Crystal	Symmetry	System	Functional	ρ [g cm⁻³]	Cohesive energy [eV per atom]
PtSi₂As₄	P1	non-spin-polarized	r2SCAN+rVV10	6.18	4.30